Computed values

Within rev-vdW-DF2 with HSE06 band edges, Si in an interstitial position (Siᵢ) in ordered Mg₀.₁₂₅Zn₀.₈₇₅Se (F-43m) (ordered structure, atoms exchanged with the bulk elements) (remark: a lower state may be missing; not checked against measurements) is found to have a formation energy with Fermi level in mid gap of 3.25 eV and a most stable charge with Fermi level in mid gap of 2 e. Vanadium diffusion via vacancies in WSi₂ (I4/mmm) (on the W sublattice, in a pair with one W vacancy) was studied in RPBE on r2SCAN geometries (remark: not checked against measurements; an upper bound; activation energies built on it missed their lab check), where its migration barrier (within the (001) plane) equals 6.43 eV, its upper bound on the migration barrier (in all three dimensions) equals 8.65 eV and its top of the highest hop in which the guest moves (above the lowest guest-vacancy pair) equals 5.69 eV. Within DFT (PBEsol), the ruthenium impurity atom on the (111) facet of Ir (Fm-3m) (Ru_ad bound to the close-packed B-step with a triangular microfacet, one adatom per 8.1 Å step length, non-reconstructed (332) vicinal slab, 12.5 Å terraces) (remark: converged only to about 0.04 eV) is found to have a change in the work function from the clean surface's of -0.20 eV. Rh(acac)(cod) adsorbed on Rh(211) precovered with 7.3 CO per nm² (1.78 nm² cell, acac: acetylacetonate, cod: 1,5-cyclooctadiene) was studied in rev-vdW-DF2, where its net Bader charge on the adsorbate equals 0.32 e, its work function change on adsorption equals -1.51 eV and its highest harmonic wavenumber of the adsorbate equals 3083 cm-1.